{"compound": "brookite TiO2 with 2 Al for Ti and 2 F for O in 8 formula units", "system": "lowest-energy config. found, stress = 0, SG P-1", "method": "HSE06 on r²SCAN+rVV10 geometries", "remark": "not checked against measurements; the brookite cell's phonons weren't tested", "calculated band gap [eV]": 4.3}
{"compound": "4-layer WSe₂ slab with the stacking sequence AbA BcB CbC BaB", "system": "site letters run upward through the stack, cations lowercase and anions uppercase", "method": "r²SCAN+rVV10", "remark": "not checked against measurements", "calculated band gap [eV]": 1.3}
{"compound": "Mg-Mo co-doped wurtzite AlN with 25% Mg and 8.33% Mo on the cation sites", "system": "cell and ions relaxed to zero stress, single Al₃₂Mg₁₂Mo₄N₄₈ SQS cell", "method": "HSE06 on r²SCAN+rVV10 geometries", "remark": "this method missed its lab check", "calculated band gap (counting any defect levels) [eV]": 0.9}
{"compound": "polar orthorhombic (Pca21) Hf0.5Zr0.5O2 with La on 12.5% of the cation sites and F on 6.25% of the anion sites", "system": "stress-free, one quasi-random Hf14Zr14La4O60F4 cell, uniform polarization reversal through the tetragonal structure", "method": "HSE06 on r²SCAN+rVV10 geometries", "remark": "the tetragonal structure is distorted", "calculated band gap (at the transition state) [eV]": 5.8}
{"compound": "Zn/Ti co-substituted AlN in the layered hexagonal phase, kept flat, with cation-site fractions of 8.33% and 8.33%, respectively", "system": "cell and ions relaxed to zero stress, single Al₄₀Zn₄Ti₄N₄₈ SQS cell", "method": "PBEsol", "remark": "the same calculation in HSE06 missed its lab check", "calculated band gap (counting any defect levels) [eV]": 1.4}
{"compound": "yttrium-doped tetragonal Hf₀.₅Zr₀.₅O₂ (space group P42/nmc) with Y on 12.5% of its cation sites and compensating vacancies on 3.12% of its O sites", "system": "film constrained in plane to the (001) net of the polar phase, biaxially strained by -2%, own lowest-energy orientation, alloy modeled by one Hf₁₄Zr₁₄Y₄O₆₂ SQS", "method": "HSE06 on r²SCAN+rVV10 geometries", "remark": "not checked against measurements", "calculated band gap (counting any defect levels) [eV]": 5.5}
{"compound": "monoclinic (P21/c) ZrO2 with La on 12.5% of the cation sites and compensating vacancies on 3.12% of the O sites, with the dopants filling adjacent cation planes in turn, normal to the polar phase's a axis", "system": "stress-free, Zr28La4O62 cell", "method": "HSE06", "remark": "not checked against measurements", "calculated band gap (counting any defect levels) [eV]": 5.0}
{"compound": "Hf₀.₅Zr₀.₅O₂:Ca (Pca2₁, 3.12% cation-site substitution, 1.56% of O sites vacant for charge balance)", "system": "film constrained in plane to the (001) net of the polar phase, biaxially strained by +3%, own lowest-energy orientation, alloy modeled by one Zr₁₆Hf₁₅CaO₆₃ SQS", "method": "HSE06 on r²SCAN+rVV10 geometries", "remark": "not checked against measurements", "calculated band gap (counting any defect levels) [eV]": 5.2}
{"compound": "monoclinic (P21/c) HfO2 with Sn on 6.25% of the cation sites", "system": "clamped to the polar phase's (111) plane at +2% biaxial strain, in its own lowest orientation, one quasi-random Hf30Sn2O64 cell", "method": "PBEsol", "remark": "not checked against measurements", "calculated band gap (counting any defect levels) [eV]": 3.8}
{"compound": "wurtzite AlN with Lu on 33.3% of the cation sites", "system": "(0001) film at -2% biaxial strain, one quasi-random Al32Lu16N48 cell", "method": "HSE06 on r²SCAN+rVV10 geometries", "remark": "this method missed its lab check", "calculated band gap (counting any defect levels) [eV]": 4.4}
{"compound": "zinc blende AlN with Mg on 4.17% of the cation sites and Si on 4.17% of the cation sites", "system": "stress-free, one quasi-random Al44Mg2Si2N48 cell", "method": "HSE06 on r²SCAN+rVV10 geometries", "remark": "this method missed its lab check", "calculated band gap (counting any defect levels) [eV]": 3.6}
{"compound": "lutetium-doped tetragonal ZrO₂ (space group P42/nmc) with Lu on 18.8% of its cation sites and compensating vacancies on 4.69% of its O sites", "system": "cell and ions relaxed to zero stress, single Zr₂₆Lu₆O₆₁ SQS cell", "method": "r²SCAN+rVV10", "remark": "not checked against measurements; nearer to cubic than to tetragonal", "calculated band gap (counting any defect levels) [eV]": 4.1}
{"compound": "polar orthorhombic (Pca21) ZrO2 with Ca on 3.12% of the cation sites and compensating vacancies on 1.56% of the O sites", "system": "clamped to the polar phase's (001) plane at -2% biaxial strain, in its own lowest orientation, one quasi-random Zr31CaO63 cell", "method": "r²SCAN+rVV10", "remark": "not checked against measurements", "calculated band gap (counting any defect levels) [eV]": 3.9}
{"compound": "7-layer stack of BN in Ab Bc Ca Ab Bc Ca Ab stacking", "system": "site letters run upward through the stack, cations lowercase and anions uppercase", "method": "HSE06 on r²SCAN+rVV10 geometries", "remark": "not checked against measurements", "calculated band gap [eV]": 5.0}
{"compound": "antipolar orthorhombic (Pbca) Hf0.5Zr0.5O2 with Sb on 6.25% of the cation sites and compensating vacancies on 1.56% of the O sites", "system": "stress-free, one quasi-random Hf15Zr15Sb2O63 cell", "method": "HSE06 on r²SCAN+rVV10 geometries", "remark": "not checked against measurements", "calculated band gap (counting any defect levels) [eV]": 3.2}
{"compound": "NaCl-type Al₀.₇₅Sc₀.₂₅N with Ga substituting 25% of the cations", "system": "cell and ions relaxed to zero stress, single Al₂₄Sc₁₂Ga₁₂N₄₈ SQS cell", "method": "PBEsol", "remark": "the same calculation in HSE06 missed its lab check", "calculated band gap (counting any defect levels) [eV]": 1.9}
{"compound": "4-layer stack of InSe in AbbA CaaC BccB CbbC stacking", "system": "site letters run upward through the stack, cations lowercase and anions uppercase", "method": "rev-vdW-DF2", "remark": "not checked against measurements", "calculated band gap [eV]": 0.6}
{"compound": "Hf₀.₅Zr₀.₅O₂:Sc (Pca2₁, 6.25% cation-site substitution, 1.56% of O sites vacant for charge balance)", "system": "(001) film, in-plane biaxial strain -1%, a single quasi-random Hf₁₅Zr₁₅Sc₂O₆₃ configuration", "method": "LDA", "remark": "not checked against measurements", "calculated band gap (counting any defect levels) [eV]": 3.5}
{"compound": "anatase TiO2", "system": "(001) film at +0.5% biaxial strain, space group I41/amd", "method": "r²SCAN+rVV10", "remark": "not checked against measurements", "calculated band gap [eV]": 2.5}
{"compound": "Al-doped orthorhombic Pbcn HfO₂ with 6.25% of cation sites doped and charge-compensating O vacancies on 1.56% of O sites", "system": "film constrained in plane to the (001) net of the polar phase, biaxially strained by 0%, own lowest-energy orientation, alloy modeled by one Hf₃₀Al₂O₆₃ SQS", "method": "r²SCAN+rVV10", "remark": "not checked against measurements", "calculated band gap (counting any defect levels) [eV]": 4.3}
{"compound": "antipolar orthorhombic (Pbca) Hf0.5Zr0.5O2 with Ge on 9.38% of the cation sites", "system": "stress-free, one quasi-random Zr15Hf14Ge3O64 cell", "method": "HSE06 on r²SCAN+rVV10 geometries", "remark": "not checked against measurements", "calculated band gap (counting any defect levels) [eV]": 5.0}
{"compound": "polar orthorhombic (Pca21) Hf0.5Zr0.5O2 with Ti on 6.25% of the cation sites", "system": "stress-free, one quasi-random Hf15Zr15Ti2O64 cell, uniform polarization reversal through the tetragonal structure", "method": "HSE06 on r²SCAN+rVV10 geometries", "calculated band gap (at the transition state) [eV]": 4.9}
{"compound": "HfO₂, antipolar o-phase (Pbca), Sn on 6.25% of cation sites, 1.56% of O sites vacant and uncompensated", "system": "cell and ions relaxed to zero stress, single Hf₃₀Sn₂O₆₃ SQS cell", "method": "HSE06 on r²SCAN+rVV10 geometries", "remark": "not checked against measurements", "calculated band gap (counting any defect levels) [eV]": 3.6}
{"compound": "rock salt AlN with Ca on 8.33% of the cation sites and Hf on 8.33% of the cation sites", "system": "stress-free, one quasi-random Al40Ca4Hf4N48 cell", "method": "HSE06 on r²SCAN+rVV10 geometries", "remark": "this method missed its lab check", "calculated band gap (counting any defect levels) [eV]": 3.4}